Ag2InGaTe4 (space group I-42m), (100) surface, 9.4 Å film
functional: DFT (r2SCAN)
E_vac − E_CBM: 4.18 eV

chromium trichloride, 2D sheet
functional: DFT (PBEsol)
E_vac − E_CBM: 4.72 eV

(10-11) strontium titanium oxide surface (space group R-3), d_slab = 4.4 Å
functional: PBEsol+U
E_vac − E_CBM: 0.57 eV
measured: SrTiO3 (Pm-3m): electron affinity 3.9 eV

(010) BaCu2Sb2Se6 surface (space group P-1), d_slab = 13.6 Å
functional: DFT (r2SCAN)
E_vac − E_CBM: 4.71 eV